Simulation summary

Compound & Case & Theory & Remark & Total net Bader charge summed over the adsorbate atoms [e] & Adsorbate-induced work function change [eV] & Highest harmonic vibrational frequency of the adsorbate [1/cm] \\
\hline
Ir(CH3NC(CH3)NCH2)(CO)2 adsorbed on Ir(111) precovered with 23.6 B per nm² & 1.61 nm² cell & rev-vdW-DF2 & the surface itself rearranges; the search may have missed a lower arrangement of the layer & -1.76 & -1.06 & 3059 \\